Computed values

Within RPBE ΔSCF on r²SCAN+rVV10 geometries, a surface Rh atom (bonded to 9 Rh, and to N of the adsorbate; 0.1 Å above the adsorbate-free surface's top heavy atom; one of 2 alike) beside intact adsorbed SiH(NMe2)3 on bare Rh(111) slab (adsorbed at an areal density of 1.01/nm²) (remark: its lab check passed, but had no case like this; partly dissociated, with a bond stretched by over 18%; at best metastable, as a reacted form is lower) is found to have a BE(Rh 3d5/2) relative to the Fermi edge with single-line experimental calibration of 307.18 eV and a Rh 3d5/2 CLS relative to the substrate component of -0.04 eV.